Calculated properties

Formula	Symmetry	Method	Result
H6 K2 Li1 N3	P4_2/m, No. 84	DFT-r2SCAN	C16 -1.3 GPa
BaMgS2	Pnma	r²SCAN+rVV10	C44 42.3 GPa; C55 9.2 GPa; C66 26.5 GPa
Fe2(NH3)10OCl4·8NH3	P-1, No. 2	r²SCAN+U+rVV10	C44 5.6 GPa; C55 6.3 GPa; C66 7.8 GPa; C14 -0.8 GPa; C15 -1.6 GPa; C16 3.6 GPa
Ba2 F6 O1 Sn1	Cc, No. 9	DFT-r2SCAN	C11 92.0 GPa; C12 42.6 GPa; C13 39.9 GPa; C22 89.1 GPa; C23 50.0 GPa; C33 118 GPa